First-principles data

Crystal, Space group, Case, Method, Remark, Result
hydrogenated amorphous silicon carbon nitride (SiCN:H) with 21 at.% H (model composition Si₄₆N₃₂C₂₆H₂₈), -, "reaction Si-C + H2O → Si-OH + H-C of one molecule with one Si-C bond, at a representative 2.08 Å Si–C bond, attacked Si coordinated by 1 H, 1 N and 2 C, leaving C by 1 H and 3 Si at 93°, 120° and 138° to the bond", transition-state theory on r²SCAN+rVV10, not checked against measurements; the glass is a bond-switching model; no tunnelling or back reaction, "common logarithm of the preexponential factor A in s⁻¹ (T = 25 °C, zero-point contribution included) 13.4; common logarithm of the preexponential factor A in s⁻¹ (T = 400 °C, zero-point contribution included) 13.1; common logarithm of the preexponential factor A in s⁻¹ (T = 900 °C, zero-point contribution included) 13.0"
adsorbed NO on the (111) surface of nickel, -, lateral cell area: 0.85 nm², r²SCAN+rVV10//rev-vdW-DF2, not checked against measurements, "mean adsorption energy (per adsorbate, negative for favorable adsorption) at a surface density of 1.2 nm⁻² -2.56 eV; mean adsorption energy (per adsorbate, negative for favorable adsorption) at a surface density of 4.7 nm⁻² -2.58 eV; mean adsorption energy (per adsorbate, negative for favorable adsorption) at a surface density of 7.1 nm⁻² -2.58 eV; mean adsorption energy (per adsorbate, negative for favorable adsorption) at a surface density of 9.4 nm⁻² -2.56 eV; mean adsorption energy (per adsorbate, negative for favorable adsorption) at a surface density of 11.8 nm⁻² -2.38 eV; mean adsorption energy (per adsorbate, negative for favorable adsorption) at a surface density of 13.0 nm⁻² -2.25 eV"
the reaction PO* → O* + P* on Co(0001), -, -, harmonic transition-state theory on rev-vdW-DF2, this method missed its lab check on barriers, "decadic logarithm of the forward rate coefficient in s⁻¹ at 200 °C 6.5; decadic logarithm of the forward rate coefficient in s⁻¹ at 300 °C 7.5; decadic logarithm of the forward rate coefficient in s⁻¹ at 400 °C 8.3; log10 of the reverse rate constant in s⁻¹ at 300 °C, per site at unit coverages 5.2"
substitutional N at the O site in a-InGaZnO with In:Ga:Zn = 5:1:6, -, "site: O, original bonds: Zn 1.91/1.93/1.94/1.98 Å, Fermi level: CBM, reference states: ½N₂ and ½O₂", r²SCAN, "a learned potential made the glass; not checked against measurements, and a related check on crystals missed; one site in one model; the holes would rather be in the valence band", "defect formation energy, q = +1 5.95 eV"
solid Ti(C5Me5)(C5H7N2)Cl2 (C5H7N2 has SMILES Cc1cc(C)[n-]n1), -, "P-1 phase, molecular solid, 2 formula units in each primitive cell", r²SCAN-D4//rev-vdW-DF2, the same calculation in rev-vdW-DF2 missed its lab check on differences between like compounds, energy of sublimation in the static-lattice approximation 121.7 kJ/mol; estimated sublimation enthalpy ΔH_sub at 298 K (static ΔE_sub − 2RT) 116.7 kJ/mol; dispersion component (D4) of the static energy of sublimation 71.6 kJ/mol
alpha-Al2O3, R-3c, "interstitial Co, net spin 1 μB at charge 0 and 0 μB at charge -1", HSE, one charge is never the lowest (negative U), mass-weighted lattice relaxation ΔQ between the 0 and -1 charge states 6.34 amu^½ Å; largest single-atom relaxation between charge states 0 and -1 0.64 Å
amorphous TiO₂ film surface with an areal OH density of 4.1/nm², -, "H2O adsorbed on a full inhibitor layer of trimethoxy(propyl)silane (bound by Si(nPr)(OMe)3 + H* → SiC5H13O2* + CH4O; 2.0 per nm²), slab cell with a surface area of 1.46 nm²", HSE06-D3(BJ)//r²SCAN+rVV10, r2SCAN+rVV10 missed its lab check on layers' densities and losses; one patch of a glass that a learned potential made; the reference surface relaxed to a lower form, "molecular E_ads, negative for exothermic adsorption -0.80 eV"
oxygen-vacancy–sulfur complex near the interface of an amorphous Al₂O₃ film on amorphous InGaZn₄O₇, -, 0.1 Å into the a-Al₂O₃ from interface 1, HSE, one site in one model; a metastable level; the defect moves or rebonds away from this site; its depth differs with its charge; this method missed its lab check, "ε(+4/+3) − E_VBM, a-InGaZn₄O₇ 1.45 eV"
"bare Si(100), with buckled dimers (p(2×2))", -, "band of the rock of CH2 bonded to C and N (mixed with the rock of CH3 bonded to C; 4 modes per cell) at the reacting site after the step Hf(NEtMe)4 → Hf(NEtMe)3* + NEtMe*, 1.2 nm² cell", GGA-PBEsol, not checked against measurements; the product may have lower forms, "infrared intensity I⊥ (per cell, field perpendicular to the surface plane) 2.4 km/mol"
aqueous [Ga(C2H4NO2)(H2O)4]²⁺, -, "octahedral, singlet, ligand bound by 1 O on N and 1 carbonyl O, protonated at amide N; ligand, in any protonation state: acetohydroxamate", ωB97M-V/SMD//B3LYP-D4 with no outer waters, -, partial charge on Ga from IAO population analysis 1.37 e; intrinsic atomic orbital charge on the acetohydroxamate ligand -0.32 e; IAO charge per coordinated H2O (avg.) 0.24 e; IAO partial charge of the most positively charged hydrogen atom 0.457 e
α-quartz SiO₂(0001) with 9.7 geminal OH groups per nm², -, "etch step (*O)SiF3 + HF(g) + H2O(g) → *OH + H2O(g) + SiF4(g) (HF breaking the last Si-O back bond, with H2O as the proton's relay; once the site has reacted with 1 HF), A = 1.44 nm² per surface cell", r²SCAN+rVV10, -, bond length of the newly formed O–H bond in the product state 0.98 Å
face-centered cubic Rh, -, "diffusion of the Mo_Rh-V_Rh complex, path: the lowest for long-range travel", r²SCAN, the same calculation in PBEsol missed its lab check, "minimum eigenvalue of ΔPij = Pij(saddle) − ⟨Pij(ground state)⟩, averaged over orientations, P being the elastic dipole tensor (positive for expansion) 0.1 eV; intermediate principal value of the saddle-point elastic dipole tensor relative to the orientation-averaged ground state (positive = expansive) 0.9 eV; ΔP_max, largest principal elastic dipole of the transition state after subtracting the orientation-averaged ground-state dipole (positive for dilatation of the crystal) 10.7 eV"